According to r²SCAN, S substituting Al at the metastable Σ5 (310)[001] symmetrical tilt grain boundary of θ-CuAl2 (one impurity atom per 0.91 nm²) (remark: not checked against measurements) has a change in Griffith work of interfacial separation per solute atom (Rice-Wang, negative if embrittling), solute at the energetically preferred site on either fracture surface of -0.36 eV, a change in the Griffith work of interfacial separation due to the solute (most stable site on either fracture surface) of -0.06 J m⁻² and a ΔE_seg,surf vs substitutional site in bulk CuAl2, most stable site on either fracture surface, negative if bound of -2.14 eV.
According to r²SCAN, Al at the Σ11 (332)[1-10] symmetric tilt grain boundary of fcc Cu (one impurity atom per 1.20 nm²) (remark: only its sign was checked against measurements) has a change in Griffith work of interfacial separation per solute atom (Rice-Wang, negative if embrittling), solute at the energetically preferred site on either fracture surface of -0.05 eV and a change in the Griffith work of interfacial separation due to the solute (most stable site on either fracture surface) of -0.01 J m⁻².
According to RPBE, Cu at the Σ7 (321)[-111] symmetric tilt grain boundary in fcc Rh (one solute atom per 0.81 nm²) (remark: only its sign in r2SCAN was checked against measurements) has a change in Griffith work of interfacial separation per solute atom (Rice-Wang, negative if embrittling), solute at the energetically preferred site on either fracture surface of -0.57 eV.
According to r²SCAN, ruthenium at the Σ5 (310)[001] symmetric tilt grain boundary in bcc molybdenum (one impurity atom per 0.78 nm²) (remark: only its sign was checked against measurements) has a change in Griffith work of interfacial separation per solute atom (Rice-Wang, negative if embrittling), solute at the energetically preferred site on either fracture surface of -0.24 eV and a change in the Griffith work of interfacial separation due to the solute (most stable site on either fracture surface) of -0.05 J m⁻².